Task: estimate the r²SCAN+rVV10 shifted to the HSE06 gap result for C14H26CoO6 in P-1, #2.
Answer: absorption threshold for vertical transitions at α = 1 μm⁻¹ 4.53 eV, theoretical optical absorption onset relative to E_g 0.68 eV, absorption threshold for vertical transitions at α = 10 μm⁻¹ 4.57 eV, linear absorption coefficient (direct transitions, 589 nm) 0.00 per μm and ideal solar cell efficiency η (thickness L = 0.5 μm, direct absorption) 0.0 %